Simulation summary

Within DFT-PBEsol, O12Se3Te (P2, #3) (shear strain of +4.5% between the [001] and [010] directions) (remark: doubtful) is found to have an average high-frequency dielectric constant of 5.081 and a polarization-averaged long-wavelength refractive index of 2.254.